Computed values

Zn2SnTe4 (P-42m) by r2SCAN+rVV10 => mean Zn on-site force constant 82 N/m, mean Sn on-site force constant 147 N/m, mean Te on-site force constant 102 N/m
ScIn(BO3)2 (R-3) by r2SCAN => mean Sc on-site force constant 240 N/m, mean In on-site force constant 255 N/m, mean B on-site force constant 615 N/m, mean O on-site force constant 331 N/m